First-principles data

Compound; Symmetry; System; Theory; Remark; Result
gallium aluminum arsenide (Ga3AlAs4); P3m1; -; PET-OMAD-S (machine-learned potential); without LO-TO splitting; maximum zone-center phonon frequency (no LO-TO splitting) 357 1/cm
AgAlS4Si; I-4; -; N12; -; "elastic constant C13 37.85 GPa; elastic constant C33 62.08 GPa; elastic constant C44 28.60 GPa; Poisson's ratio νH in the Hill approximation 0.292; longitudinal wave velocity of the polycrystalline aggregate 4.661 km/s; polycrystalline transverse sound velocity 2.528 km/s"
Ca2N2Cl; C2/c; -; GGA-PBEsol; -; B0 56 GPa
Ba2GeO6Si; P21; -; GGA-PBEsol; -; "polycrystalline transverse sound velocity 2.391 km/s; Debye temperature from elastic wave velocities 313.6 K; directional harmonic mean hole mass ⟨1/mh*⟩⁻¹ 5.031 m0"
Ba4OP2; Cmce; +1% equibiaxial strain in (001), other strain components zero; optB88-vdW; -; "elastic strain energy 1.919 meV/atom; mean in-plane normal stress in the tension-positive convention 0.925 GPa"
cesium iridium selenide (CsIrSe2); R3m; -; TM; -; average volume per atom 25 Å^3/atom
niobium tungsten titanium carbide (NbW2TiC4); Cmm2; -; GGA-PBEsol; -; "density of states within about 0.2 eV of the Fermi energy 0.723 states/eV per atom; modulus of rigidity (Hill average) 163.8 GPa; Hill Young's modulus EH 419.4 GPa; Poisson's ratio νH in the Hill approximation 0.280; longitudinal wave velocity of the polycrystalline aggregate 7.011 km/s; polycrystalline transverse sound velocity 3.874 km/s"
Ta-Ga-Al compound TaGa2Al3; P-4m2; -; mBEEF; -; average volume per atom 17 Å^3/atom
BrH2K3; P-3m1; -; GGA-PBEsol; -; static εr 7
Zr-In-Al compound Zr4InAl; P-6m2; -; MACE-MPA-0 (machine-learned potential); without LO-TO splitting; maximum zone-center phonon frequency (no LO-TO splitting) 256 1/cm
AlBP2; P-4m2; -; GGA-PBEsol; -; computed band gap 0.5 eV
Sn2PtS3Se3; Cm; -1% biaxial strain in the (001) plane; HSE; -; computed smallest valence-to-conduction band gap at the same k-point 1.849 eV
GaIn4N2Sb3; R3m; -; r²SCAN; -; density of states within about 0.2 eV of the Fermi energy 0.177 states/eV per atom
Al3GaS4Te2; Cm; -; GGA-PBEsol; without LO-TO splitting; maximum zone-center phonon frequency (no LO-TO splitting) 475 1/cm
CdGe2Sb4Zn; I-4; -; HSE; doubtful: the gap is so narrow that the bands may be inverted; me* 0.02 m0
zinc scandium aluminum oxide (Zn2ScAl3O8); R-3m; -; r²SCAN+D3(BJ)-ATM; -; me* 0.38 m0